| Compound | Space group | Method | Largest atomic moment [μB] | Magnetisation [T] | Size of the spin polarisation at Fermi level [%] | Lead of parallel spins over the best other order [meV per magnetic atom] |
|---|---|---|---|---|---|---|
| intermetallic CoNi₅ | P6̄2m, #189 | DFT-r2SCAN | 2.09 | 1.02 | 77 | 65 |